Computed values

| formula | symmetry | case | theory | d(Si–O) to the closest O atom [angstrom] | 2nd to 4th shortest Si–O interatomic distance [angstrom] |
|---|---|---|---|---|---|
| beta-gallium(III) oxide | C2/m | interstitial Si, charge state +4 | r2SCAN | 1.62 | 1.66 |